DFT results

RPBE gives Hf4ZrC2N3 in Imm2 (biaxially strained by -3% in the (001) plane) a D(E) averaged from about 0.2 eV below to about 0.2 eV above EF of 0.226 states/eV per atom.
DFT (PBE) predicts that Ni2CN in P4/mmm has a D(E) averaged from about 0.2 eV below to about 0.2 eV above EF of 0.787 states/eV per atom, a mean carrier speed at the Fermi energy of 3.414 10⁵ m/s, a G_Hill of 62.27 GPa, a polycrystalline Young's modulus (Hill) of 172.5 GPa, an elastic stiffness c11 of 351.9 GPa and an elastic stiffness c12 of 225.7 GPa.
PW91 predicts that MnFeGe4 in I422 has a D(E) averaged from about 0.2 eV below to about 0.2 eV above EF of 0.537 states/eV per atom.
DFT (PBE) predicts that W in Im-3m has a D(E) averaged from about 0.2 eV below to about 0.2 eV above EF of 0.459 states/eV per atom, a mean carrier speed at the Fermi energy of 8.078 10⁵ m/s, a G_Hill of 152.4 GPa, a polycrystalline Young's modulus (Hill) of 392.1 GPa, an elastic stiffness c11 of 524.5 GPa and an elastic stiffness c12 of 197.3 GPa. Measurements on it find a shear modulus of 150 GPa (approximate), a Young's modulus of 407 GPa (bcc, 298 K), a C11 of 501 GPa (bcc) and a C12 of 206 GPa (single crystal).
r2SCAN meta-GGA gives GeSiCSn in P3m1 a D(E) averaged from about 0.2 eV below to about 0.2 eV above EF of 0.037 states/eV per atom.
DFT (PBEsol) predicts that TaTi3Si4 in Pmmm (biaxially strained by -2.4% in the (100) plane) has a D(E) averaged from about 0.2 eV below to about 0.2 eV above EF of 0.579 states/eV per atom.
revTPSS predicts that PtPd2NiSi4 in Pm has a D(E) averaged from about 0.2 eV below to about 0.2 eV above EF of 0.261 states/eV per atom.
DFT-LDA gives LaY4As5 in R-3m a D(E) averaged from about 0.2 eV below to about 0.2 eV above EF of 0.130 states/eV per atom.
r2SCAN meta-GGA predicts that ordered Ta0.5Nb0.5N in C2/m (+3% shear deformation between [001] and [010]) has a D(E) averaged from about 0.2 eV below to about 0.2 eV above EF of 0.302 states/eV per atom, a strain energy of 4.841 meV/atom and a shear stress of 4.751 GPa.
rev-vdW-DF2 predicts that Si2CGe in Pm has a D(E) averaged from about 0.2 eV below to about 0.2 eV above EF of 0.164 states/eV per atom.
r2SCAN meta-GGA predicts that Cu5AuSn2 in Amm2 has a D(E) averaged from about 0.2 eV below to about 0.2 eV above EF of 0.245 states/eV per atom.
DFT (PBEsol) predicts that B2 NiAl in Pm-3m (+1.5% shear deformation between [110] and [001]) has a D(E) averaged from about 0.2 eV below to about 0.2 eV above EF of 0.414 states/eV per atom, a mean carrier speed at the Fermi energy of 7.337 10⁵ m/s, a strain energy of 1.014 meV/atom and a shear stress of 1.889 GPa.
LAK gives SnCdSeTe in P4/mmm (at the lattice parameters of SnGeSeTe) a D(E) averaged from about 0.2 eV below to about 0.2 eV above EF of 0.158 states/eV per atom and a mean carrier speed at the Fermi energy of 7.669 10⁵ m/s.
DFT (PBE) predicts that Ag2Ni3Sn2 in Cm (biaxially strained by -4.5% in the (010) plane) has a D(E) averaged from about 0.2 eV below to about 0.2 eV above EF of 0.574 states/eV per atom.
r2SCAN meta-GGA gives ZrTi2VSi4 in Pmm2 (at 4 gigapascals) a D(E) averaged from about 0.2 eV below to about 0.2 eV above EF of 0.485 states/eV per atom.
DFT-LDA predicts that CoPdGe2 in P21 has a D(E) averaged from about 0.2 eV below to about 0.2 eV above EF of 0.519 states/eV per atom.
r2SCAN meta-GGA predicts that GaB3N2Sb2 in Pmm2 has a D(E) averaged from about 0.2 eV below to about 0.2 eV above EF of 0.089 states/eV per atom.
DFT (PBE) gives Pd (uniaxial strain ∥ [111]: +1%, transverse dimensions constant) a D(E) averaged from about 0.2 eV below to about 0.2 eV above EF of 2.268 states/eV per atom, a mean carrier speed at the Fermi energy of 2.714 10⁵ m/s, a strain energy of 1.157 meV/atom and a uniaxial stress σ (positive in tension) of 2.376 GPa.
AM05 predicts that CdMnO2 in R-3m (biaxially strained by -1.2% in the (0001) plane) (remark: doubtful) has a D(E) averaged from about 0.2 eV below to about 0.2 eV above EF of 0.180 states/eV per atom and an electron spin polarization in an energy window around EF of 84.26 %.
PW91 gives AgCuPtSn in F-43m a D(E) averaged from about 0.2 eV below to about 0.2 eV above EF of 0.364 states/eV per atom and a mean carrier speed at the Fermi energy of 9.125 10⁵ m/s.
r2SCAN meta-GGA predicts that fluorite-type NiSi2 has a D(E) averaged from about 0.2 eV below to about 0.2 eV above EF of 0.271 states/eV per atom and a mean carrier speed at the Fermi energy of 6.649 10⁵ m/s.
DFT (PBEsol) predicts that Ti2NF2Cl in Pmmm (under uniaxial strain of -1% in the [010] direction) has a D(E) averaged from about 0.2 eV below to about 0.2 eV above EF of 0.428 states/eV per atom, a strain energy of 2.313 meV/atom and a uniaxial stress σ (positive in tension) of -4.082 GPa.
DFT (PBEsol) predicts that MnZnTe2 in R-3m (+1.6% uniaxial strain along [0001]) has a D(E) averaged from about 0.2 eV below to about 0.2 eV above EF of 0.510 states/eV per atom, a mean carrier speed at the Fermi energy of 4.901 10⁵ m/s, an electron spin polarization in an energy window around EF of -2.69 %, a largest local spin magnetic moment μ_spin of 3.565 Bohr magnetons, a strain energy of 1.224 meV/atom and a uniaxial stress σ (positive in tension) of 1.054 GPa.
r2SCAN meta-GGA predicts that NiCu5 in C2/m has a D(E) averaged from about 0.2 eV below to about 0.2 eV above EF of 0.419 states/eV per atom.
optB88-vdW predicts that SnSi2 in I4/mmm (remark: doubtful: it relaxed to a cell whose proportions differ from the given one's by over 8%) has a D(E) averaged from about 0.2 eV below to about 0.2 eV above EF of 0.457 states/eV per atom, a mean carrier speed at the Fermi energy of 10.15 10⁵ m/s and a ΔE relative to I41/amd of 65.10 meV/atom.
DFT (PBEsol) predicts that PtAgCuAl in F-43m has a D(E) averaged from about 0.2 eV below to about 0.2 eV above EF of 0.312 states/eV per atom and a mean carrier speed at the Fermi energy of 10.82 10⁵ m/s.
r2SCAN meta-GGA gives Y2Re2AlSb in Amm2 a D(E) averaged from about 0.2 eV below to about 0.2 eV above EF of 0.643 states/eV per atom.
DFT (PBE) predicts that LaNbSe4 in P-4m2 has a D(E) averaged from about 0.2 eV below to about 0.2 eV above EF of 0.267 states/eV per atom.
DFT-LDA predicts that CsCl-type LaZn (biaxially strained by -3% in the (111) plane) has a D(E) averaged from about 0.2 eV below to about 0.2 eV above EF of 0.937 states/eV per atom, a mean carrier speed at the Fermi energy of 4.826 10⁵ m/s, a strain energy of 17.39 meV/atom and a mean in-plane stress (negative in compression) of -3.800 GPa.
DFT (PBEsol) gives TlGaSeTe in P4mm a D(E) averaged from about 0.2 eV below to about 0.2 eV above EF of 0.410 states/eV per atom and a mean carrier speed at the Fermi energy of 6.483 10⁵ m/s.
DFT-LDA gives TaSiC2 in P63mc a D(E) averaged from about 0.2 eV below to about 0.2 eV above EF of 0.332 states/eV per atom.
DFT (PBE) gives ordered Hg0.5Zn0.5Se in R-3m (at the lattice parameters of PbZnSe2) a D(E) averaged from about 0.2 eV below to about 0.2 eV above EF of 0.490 states/eV per atom and a mean carrier speed at the Fermi energy of 4.108 10⁵ m/s.